{"formula": "K3NbS4", "sg": "Pnma", "case": "phosphorus at the sulfur position (P_{S})", "xc": "r2SCAN+rVV10, against HSE06's band edges", "deepest defect transition level, from the nearer of the VBM and CBM [eV]": 1.44, "acceptor level above the VBM [eV]": 1.87, "classical capture barrier height in the configuration coordinate diagram [eV]": 0.53}
{"formula": "DyGa6Hf", "sg": "Fm-3m", "xc": "a learned potential, on a structure that the potential relaxed and DFT didn't", "V_MLIP (MLIP-relaxed geometry, not DFT-relaxed) [A^3/atom]": 17.77, "MLIP formation energy (MLIP-relaxed structure, no DFT relaxation) [eV/atom]": -0.506, "ML-potential decomposition energy (negative if stable, structure relaxed by the potential and not by DFT) [meV/atom]": 20}
{"formula": "HfS6Sn2", "sg": "P-3m1", "xc": "r2SCAN+rVV10", "ΔE_f [eV/atom]": -0.95}
{"formula": "PbGe3O6", "sg": "P-3", "xc": "HSE06+D3", "calculated electronic band gap [eV]": 3.09}
{"formula": "Y3Ni2In", "sg": "Amm2", "case": "interstitial H", "xc": "DFT (r2SCAN)", "H binding energy (one added atom) [eV]": 0.99, "change in cell volume induced by one extra hydrogen atom [Å^3]": 1.2, "Δμ_tot of the cell upon incorporation of a single H atom [μ_B]": 0.00}
{"formula": "GdBrCl2", "sg": "P21/m", "xc": "r2SCAN+rVV10", "atomic volume [A^3/atom]": 25.3}
{"formula": "Ge3In4O14Ti", "sg": "P21/m", "xc": "DFT (r2SCAN)", "ΔE_f [eV/atom]": -2.02}
{"formula": "PbSO3", "sg": "P21/m", "experiment": "PbSO3 (phase not stated): formation enthalpy -669.9 kJ/mol (298 K)", "xc": "DFT (r2SCAN)", "ΔE_f [eV/atom]": -1.40}